Computed values

[r2SCAN+U] Cs2AgPuBr6 [C2/m]: site-projected magnetic moment of Pu = 4.80 μB
[r2SCAN+rVV10 shifted to the HSE06 gap] triclinic C28H22N2O18Sm2 [#2] (remark: 4f levels left out): optical absorption edge at 1 μm⁻¹ (direct transitions only) = 4.10 eV, calculated excess of the optical onset over the energy gap = 0.04 eV, optical absorption edge at 10 μm⁻¹ (direct transitions only) = 4.11 eV, direct optical absorption coefficient α at λ = 589 nm = 0.00 per μm, theoretical maximum power conversion efficiency of a 0.5 μm thick solar cell from direct absorption = 0.0 %